First-principles data

With DFT-PBEsol, we obtain for the band of the Si-O stretch of OH bonded to Si (the 3rd highest in wavenumber of 3 such; one mode per cell) at the reacting site after the step (O)2Hf(NEtMe)2* + H2O → (O)2Hf(NEtMe)(OH)* + HNEtMe (earlier: Hf(NEtMe)4 binds at O-H and loses NEtMe as HNEtMe, then the grafted group loses NEtMe as HNEtMe to another O-H) on amorphous SiO2 with 4.1 OH per nm² (1.5 nm² cell) (remark: not checked against measurements; one small patch, and a learned potential made the glass; the product may have lower forms; rough, from few k-points) a total in-plane IR intensity per cell (both components added) of 220 km/mol.

Calculations on the band of the bend of SiH bonded to three Si (4 modes per cell) at the reacting site after the step SiH3CH3(g) → SiH2CH3* + H* (at two bonded surface atoms (bare Si and bare Si)) on otherwise hydrogen-terminated Si(110) surface (in-plane cell area of 1.3 nm²) with DFT-PBEsol (remark: not checked against measurements; the product may have lower forms) yield an IR intensity per cell with the field normal to the surface of 2.4 km/mol.

With DFT-PBEsol, we obtain for the band of the symmetric N-H stretch of hydrogen-bonded NH2 bonded to Si (one mode per cell) at the reacting site after the step N-H* + Ru(EtCp)(dmpd) → N-Ru(EtCp)* + Hdmpd (dmpd = 2,4-dimethylpentadienyl) on β-Si3N4(0001) with NH2 and NH coverages of 6.0 and 6.0 nm⁻² (in-plane cell area of 1.5 nm²) (remark: not checked against measurements; the product may have lower forms; rough, from few k-points) a total in-plane IR intensity per cell (both components added) of 5.5 km/mol.

Calculations on the band of the umbrella of CH3 bonded to Pt (the higher in wavenumber of 2 such; one mode per cell) at the reacting site after the step Pt(MeCp)Me3 → C9H15Pt* + H* (Pt(MeCp)Me3 dissociates at a C-H bond of the ring's methyl) on clean Ir(111) (in-plane cell area of 1.0 nm²) with r²SCAN+rVV10 (remark: not checked against measurements; the product may have lower forms) yield an IR intensity per cell with the field normal to the surface of 40 km/mol.

Calculations on the band of the antisymmetric deformation of CH3 bonded to Pt (mixed with the bend of CH bonded to two C and Pt; 6 modes per cell) at the reacting site after the step Pt(MeCp)Me3 → C9H15Pt* + H* (Pt(MeCp)Me3 dissociates at a C-H bond of the ring's methyl) on Ru(0001) with a (2×2) O adlayer at quarter-monolayer coverage in hcp hollows (in-plane cell area of 1.0 nm²) with r²SCAN+rVV10 (remark: not checked against measurements; the product may have lower forms) yield an IR intensity per cell with the field normal to the surface of 6.0 km/mol.

With DFT-PBEsol, we obtain for the band of the twist of CH2 bonded to two Mo and N (one mode per cell) at the reacting site after the step NMe2* → MeN=CH2* + H* (earlier: NMe2 is adsorbed alone) on clean Mo(110) (in-plane cell area of 1.1 nm²) (remark: not checked against measurements; the product may have lower forms) an IR intensity per cell with the field normal to the surface of 1.4 km/mol.

Calculations on the band of the skeletal bend at N bonded to two C, Hf and Si (mixed with the skeletal bend at Si bonded to two C, N and O; one mode per cell) at the reacting site after the step SiMe2(NMe2)2 → SiMe2(NMe2)* + NMe2* on (-111)-oriented monoclinic HfO2 with a bare surface (in-plane cell area of 1.3 nm²) with DFT-PBEsol (remark: not checked against measurements; the product may have lower forms; rough, from few k-points) yield a total in-plane IR intensity per cell (both components added) of 34 km/mol.

With DFT-PBEsol, we obtain for the band of the C-H stretch of CH3 bonded to Si (the higher in wavenumber of 2 such; one mode per cell) at the reacting site after the step SiMe3Cl → SiMe3* + Cl* on adsorbate-free α-Al2O3(0001) (in-plane cell area of 1.4 nm²) (remark: not checked against measurements; other bonds also changed, which the equation doesn't show; the product may have lower forms; rough, from few k-points) a total in-plane IR intensity per cell (both components added) of 5.7 km/mol.

Calculations on the band of the Si-O stretch of OH bonded to Si (mixed with the bend of OH bonded to Si; motion of the slab's own bonds; the lower in wavenumber of 2 such; 3 modes per cell) at the reacting site before the step O-H* + HfCl4 → O-HfCl3* + HCl on Si0.5Ge0.5(100), with OH on each dimer's Si and H on its Ge, on alternate sides of the row (1.2 nm² cell) with rev-vdW-DF2 (remark: not checked against measurements; one random arrangement of the alloy) yield an IR intensity per cell with the field normal to the surface of 200 km/mol.